Al7As3Sb4 [R3] / HSE06 hybrid DFT / calculated band gap E_g 1.85 eV
rhombohedral FeLaO3, uniaxially strained by -2% along [11-20] / HSE06 hybrid DFT (remark: doubtful) / calculated band gap E_g 1.85 eV
Mo2W2RuTa [I4/mmm], in the TaTiW2Mo2 lattice / r2SCAN+D3(BJ)-ATM / calculated band gap E_g 0.00 eV
C16H10O4S10 [P-1] / TPSSh / calculated band gap E_g 1.32 eV
Ni2Li2TeO6 [C2/m] / PBEsol+DMFT (remark: not the ground state) / calculated band gap E_g 3.10 eV
SnTi4S10 [C2/m], biaxially strained by +1.2% in the (001) plane / HSE06+D3 / calculated band gap E_g 0.95 eV
WMo2Ni [R-3m], on the lattice of NbMo2Ni / r2SCAN-L / calculated band gap E_g 0.00 eV
CuAg2PTe4 [I-4] / N12-SX / calculated band gap E_g 0.52 eV